{"formula": "Pnma PtSi(101) on R-3m Ti5Al2C3(0001), fit 2", "xc": "r2SCAN+rVV10", "work of separation [J/m²]": 4.54, "shortest distance across [Å]": 2.49, "contact potential [eV]": 0.281}
{"formula": "FeAl₃Si₂(001) deposited on KMgF₃(100)", "xc": "r2SCAN+rVV10 with HSE06 band edges", "remark": "this method failed a lab check: a barrier's change between two metals on one substrate", "electron barrier [eV]": 2.90, "hole barrier [eV]": 6.90}
{"formula": "Ir₃Si₄(100)/SrHfO₃(010) stack, fit 2", "xc": "r2SCAN+rVV10", "remark": "this method failed a lab check: work of separation", "work of separation [J/m²]": 1.81}
{"formula": "Pa-3 RuS2(100) on Fd-3m ZnGa2O4(100)", "xc": "r2SCAN+rVV10 with HSE06 band edges", "valence offset (film less substrate) [eV]": 1.84, "conduction offset (film less substrate) [eV]": -0.826}
{"formula": "amorphous Si1O0.8N0.8 on 4H-SiC", "xc": "r2SCAN meta-GGA", "remark": "a learned potential made the glass", "insulator density [g/cm³]": 2.49, "insulator's optical permittivity": 2.88}
{"formula": "Zn₀.₁₈₇₅Cd₀.₈₁₂₅Se/Hg₀.₁₈₇₅Zn₀.₀₆₂₅Cd₀.₃₁₂₅Mg₀.₄₃₇₅S₀.₇₅Se₀.₂₅ heterojunction grown on InP(001)", "xc": "HSE06 + spin-orbit coupling", "electron barrier from the first layer into the second [eV]": 0.265, "hole barrier from the first layer into the second [eV]": 0.569, "calculated first layer's gap [eV]": 1.46, "calculated second layer's gap [eV]": 2.29}
{"formula": "Ca₂SnO₄(111)/AgGaS₂(101) stack", "xc": "r2SCAN+rVV10", "work of separation [J/m²]": 1.22, "shortest distance across [Å]": 1.86, "interface dipole [eV]": -1.91}
{"formula": "amorphous GeO₁.₄₅N₀.₃₆/GaN heterojunction", "xc": "r2SCAN meta-GGA", "remark": "a learned potential made the glass", "insulator density [g/cm³]": 3.90, "insulator's optical permittivity": 3.06}
{"formula": "Cu₂GeTe₃(010)/α-W(110) stack, fit 4", "xc": "r2SCAN+rVV10", "work of separation [J/m²]": 2.32, "shortest distance across [Å]": 2.57, "contact potential [eV]": -0.442}
{"formula": "graphite (C)", "sg": "P6₃/mmc, no. 194", "xc": "r2SCAN+rVV10", "work of adhesion to MgO(001) by r2SCAN+rVV10 [J/m²]": 0.36, "energy of the interface with MgO(001) by r2SCAN+rVV10 [J/m²]": 1.11}
{"formula": "Sr₂ZnN₂(001)/SrTiO₃(100) heterointerface", "xc": "r2SCAN+rVV10 with HSE06 band edges", "valence offset (film less substrate) [eV]": 1.11, "conduction offset (film less substrate) [eV]": -0.608}
{"formula": "NiAl(110) on Zr-ended CaZrO3(010) (orthorhombic perovskite structure)", "xc": "r2SCAN+rVV10", "spacing [Å]": 2.17}
{"formula": "Ta(110)/BeO₂H₂(001) stack, fit 3", "xc": "r2SCAN+rVV10", "remark": "this method failed a lab check: work of separation", "work of separation [J/m²]": 1.47}
{"formula": "Pd(001)/TiO2-terminated SrTiO₃(001)", "xc": "r2SCAN+rVV10", "spacing [Å]": 2.15}
{"formula": "Na₄OI₂(001)/AuI(001) heterointerface", "xc": "r2SCAN+rVV10 with HSE06 band edges", "valence offset (film less substrate) [eV]": -0.211, "conduction offset (film less substrate) [eV]": 1.41}
{"formula": "Al₆TiLi", "sg": "P4/mmm, no. 123", "case": "partner: Ag(001), face: (0 0 1)", "xc": "r2SCAN+rVV10", "work of adhesion to Ag(001) by r2SCAN+rVV10 [J/m²]": 2.76, "wetting ratio with Ag(001) by r2SCAN+rVV10": 1.08}